Calculated properties

K2ClBr [R-3m] | HSE06 | V/N 34 Å3/atom
Zr2TaNbO8F2 [P2], +0.75% biaxial strain in the (001) plane | r2SCAN | V/N 13 Å3/atom